{"compound": "PtBiAs", "space_group": "P213", "method": "SevenNet-l3i5 (machine-learned potential)", "mean atomic volume [Å³ per atom]": 22.4}
{"compound": "Ag3Al5", "space_group": "P4/mmm", "method": "DFT-PBEsol", "mean atomic volume [Å³ per atom]": 16.3}
{"compound": "Mg2Hg3Te3SSe", "space_group": "C2221", "method": "DFT (r2SCAN)", "mean atomic volume [Å³ per atom]": 31.2}
{"compound": "Sr2WO4", "space_group": "Fmmm", "method": "TM", "mean atomic volume [Å³ per atom]": 14.2}